Simulation summary

At the DFT-r2SCAN level, tetragonal Cu<sub>2</sub>PdNi in P4/mmm, no. 123 shows a volume of 12 Å³ per atom.

At the DFT-r2SCAN level, orthorhombic ScCa<sub>3</sub> in Pbcm, no. 57 shows a formation energy of 0.0 eV per atom.

At the r2SCAN+DMFT at 600 K with a fixed double counting level, tetragonal RuFe<sub>4</sub>Ti<sub>5</sub> in P4/m, no. 83 (double counting: fixed, bands: r2scan, kelvin: 600) shows a magnetic ions' share of the states at the poorer edge of the gap by DMFT, taken as 0 if there is no gap or a wide band sets it of 0.00 %.

At the DFT-r2SCAN level, trigonal AlGaZnO<sub>4</sub> in P3m1, no. 156 shows a density of 5.22 g/cm³, an energy above competing phases of 196 meV/atom and a cohesive energy of 5.01 eV/atom.

According to DFT-r2SCAN, the (120) face of monoclinic GeMoO<sub>4</sub> in P2/c, no. 13 has a surface energy of 1.1 J/m².

According to DFT-PBEsol, orthorhombic CoFeLu<sub>2</sub>C<sub>2</sub> in Pmmm, no. 47 has a volume of 14 Å³ per atom.

At the r2SCAN+rVV10 level, the (111) face of monoclinic CoCrTi<sub>2</sub>As<sub>2</sub> in P2<sub>1</sub>/m, no. 11 shows a work function of 4.0 eV.

At the r2SCAN+rVV10 level, monoclinic SnPtO<sub>4</sub> in P2/m, no. 10 (non-spin-polarized) shows a formation energy of -1.3 eV per atom.

At the DFT-r2SCAN level, orthorhombic WTi<sub>5</sub> in Cmmm, no. 65 shows a largest atomic moment of 0.93 μB, a magnetisation of 0.50 T, a size of the spin polarisation at Fermi level of 18 % and a lead of parallel spins over the best other order of 18 meV per magnetic atom.

At the DFT-r2SCAN level, Mn2Pd2Be in Immm shows a largest atomic moment of 3.84 μB, a magnetisation of 0.00 T, a size of the spin polarisation at Fermi level of 0.00 % and a lead of parallel spins over the best other order of -15.3 meV per magnetic atom.

According to DFT-r2SCAN, tetragonal Pd<sub>3</sub>IrMn<sub>4</sub> in P4mm, no. 99 has a calculated band gap of 0.0 eV.

According to DFT-r2SCAN, rhombohedral SnZn<sub>3</sub>Rh<sub>4</sub> in R-3m, no. 166 has a net magnetic moment of 0.0 μB per atom.

At the DFT-r2SCAN level, cubic Pd<sub>4</sub>TiMg<sub>3</sub>SbTe<sub>3</sub> in P-43m, no. 215 shows a formation energy of -0.7 eV per atom.

At the r2SCAN+U level, trigonal Mo<sub>4</sub>Al<sub>2</sub>O<sub>9</sub> in P-3, no. 147 shows a net magnetic moment of 0.0 μB per atom.

At the DFT-r2SCAN level, rhombohedral WFe<sub>2</sub>O<sub>6</sub> in R3m, no. 160 shows a shear modulus of 35 GPa and a Young's modulus of 94 GPa.

According to PBEsol+DMFT at 600 K with a fixed double counting, zinc-blende VN (double counting: fixed, bands: pbesol, kelvin: 600) has a magnetic ions' share of the states at the poorer edge of the gap by DMFT, taken as 0 if there is no gap or a wide band sets it of 0.00 %.

According to DFT-HSE06, monoclinic Co<sub>2</sub>Rb<sub>6</sub>O<sub>7</sub> in P2<sub>1</sub>/c, no. 14 has a calculated least direct gap of 3.23 eV.

At the DFT-r2SCAN level, orthorhombic TiBaAs<sub>2</sub> in Cccm, no. 66 shows a volume of 29 Å³ per atom.

According to DFT-r2SCAN, monoclinic Zr<sub>2</sub>SiN<sub>4</sub> in P2<sub>1</sub>/m, no. 11 has a formation energy of -1.6 eV per atom.

According to r2SCAN+rVV10, rhombohedral Bi<sub>2</sub>PbAg<sub>2</sub>Sr<sub>2</sub>Ba<sub>2</sub>Te<sub>6</sub> in R-3m, no. 166 has a bulk modulus of 39 GPa.

At the optB86b-vdW level, KCuTe in P63/mmc shows a net magnetic moment of 0.0 μB per atom.

According to r2SCAN+U, ZnFeInO4 in Cm has a calculated least direct gap of 2.23 eV.

At the DFT-r2SCAN level, rhombohedral Ru<sub>2</sub>Ca<sub>7</sub>O<sub>12</sub> in R32, no. 155 shows a density of 4.10 g/cm³, an energy above competing phases of 6 meV/atom and a cohesive energy of 5.52 eV/atom.

According to DFT-r2SCAN, Co5Al4 in I4/mmm (remark: the magnetic order is undecided) has a net magnetic moment of 0.3 μB per atom.

According to DFT-r2SCAN, Nb5N4 in P31m has a formation energy of -1.2 eV per atom.

At the r2SCAN+U+rVV10 level, monoclinic WV<sub>2</sub>O<sub>7</sub> in P2<sub>1</sub>/c, no. 14 shows a largest atomic moment of 0.78 μB, a magnetisation of 0.00 T and a lead of parallel spins over the best other order of -1 meV per magnetic atom.

At the DFT-r2SCAN level, orthorhombic Sn<sub>3</sub>In<sub>2</sub>RuNb in Fmmm, no. 69 shows a calculated band gap of 0.0 eV.

At the DFT-r2SCAN level, tetragonal Al<sub>2</sub>CoFeCa in I-4m2, no. 119 shows a volume of 17 Å³ per atom.

At the DFT-r2SCAN level, monoclinic In<sub>7</sub>Pd<sub>10</sub> in Cm, no. 8 shows a bulk modulus of 130 GPa.

At the DFT-r2SCAN level, Co11Pt4Ge in I4/mmm shows a volume of 12 Å³ per atom.

At the r2SCAN+U+rVV10 level, rhombohedral Rh<sub>2</sub>CoF<sub>12</sub> in R-3, no. 148 (remark: the magnetic order is undecided) shows a largest atomic moment of 2.71 μB, a magnetisation of 0.00 T and a lead of parallel spins over the best other order of -1 meV per magnetic atom.

According to DFT-r2SCAN, tetragonal Pt<sub>7</sub>NiFe<sub>8</sub> in P4/mmm, no. 123 has a net magnetic moment of 1.8 μB per atom.